DFT results

| Formula | Symmetry | Case | Theory | Lowest q = 0 optical phonon frequency ν_opt (minus sign if imaginary) [cm-1] |
|---|---|---|---|---|
| montroydite (mercuric oxide) | Pnma, #62 | shear strain of +3.38% between the [100] and [001] directions | r²SCAN+D3(BJ) | 36.26 |
| spinel CdIn2O4 | Fd-3m | +0.5% uniaxial strain along [001] | PET-OMat-S (machine-learned potential) | 80.95 |
| AuIn2 | Fm-3m | - | optB88-vdW | 107.8 |
| Sr2Zn | I4/mmm | - | HSE06 | 69.84 |
| chalcopyrite magnesium germanium arsenide | - | under 4.5 GPa pressure | r2SCAN | 66.15 |
| Mg2CdI6 | C2/m, #12 | - | vdW-DF-C09 | 39.53 |
| AuCu5 | P-62m, #189 | - | PET-OMat-S (machine-learned potential) | 86.01 |
| TiAu4Zn3 | P4/mmm, #123 | - | PBEsol | 31.58 |
| WRuAg2 | Cmcm, #63 | - | PET-MAD-S 1.6 (machine-learned potential) | -69.83 |
| SnSi2Ge3 | Cm, #8 | (001) biaxial strain, ε∥ = +2%, ε⊥ = 0 | PBEsol | 66.38 |
| CaAl2Ge2 | P-3m1, #164 | lattice parameters set to YAl2Ge2 values | HSE06 | 92.85 |
| NdFeSi3 | I4mm, #107 | - | SevenNet-0 (machine-learned potential) | 100.1 |
| SrInF6 | Fm-3m | - | PET-MAD-S 1.6 (machine-learned potential) | -43.69 |
| Ba2Cu2CoO2S2 | I4/mmm | at 9 GPa | PBEsol | 89.41 |
| Ba2SrP2O6 | C2/m, #12 | lattice parameters set to Ba2SrB2O6 values | r2SCAN | -554.6 |
| In5B2AsSb6 | R3m, #160 | - | PBEsol | 20.17 |